DFT results

Formula	System	Theory	Remark	Thermal conductivity (lattice part, 200 K) [W m-1 K-1]	Thermal conductivity (lattice part, 400 K) [W m-1 K-1]	Thermal conductivity (lattice part, 600 K) [W m-1 K-1]
ZB indium phosphide	arsenic interstitial (As_i), charge 0, 1 unpaired e⁻, defect conc. 1E20/cm³	r2SCAN + T-matrix and Boltzmann transport	this method missed its lab check; leaves out scattering by the defect's spin or reorientation; its structure depends on the supercell's size	21.5	13.2	9.65